[r2SCAN+rVV10] H2S adsorbed on α-cristobalite SiO2(101) with 4.9 single silanols per nm², coverage 0.61 per nm², intact (remark: this method missed its lab check): adsorption energy E_ads (negative = exothermic) = -0.41 eV